Calculated properties

With DFT (r2SCAN), we obtain for PdAu$_{2}$ (space group C2/m) a plasma frequency of 6.39 eV, a rms Fermi velocity of 9.12 ×10⁵ m/s, a resistivity times mean free path of 11.5 ×10⁻¹⁶ Ω m², a lowest plasma frequency of 6.18 eV, a highest plasma frequency of 6.65 eV and a resistivity times mean free path along best axis of 10.6 ×10⁻¹⁶ Ω m².